Calculated properties

K2SrNpS4 in #10 / r2SCAN+rVV10 / formation energy -1.92 eV/atom
DyPdPb in #189 / DFT-r2SCAN / formation energy -0.82 eV/atom
CaYIrPd in #216 / DFT-r2SCAN / formation energy -0.71 eV/atom
Zr2TaNi in #123 / DFT-r2SCAN / formation energy -0.10 eV/atom